First-principles data

Boltzmann transport with scattering in proportion to the density of states (r2SCAN's bands fitted to HSE06's, with spin-orbit coupling) predicts that In2AgSbTe2 (I-4m2) (temperature: 300, bands: hse06, doping: 20) has a Seebeck coefficient α at room temperature for 10²⁰ cm⁻³ hole doping with relaxation time τ ∝ 1/DOS of 50 μV/K.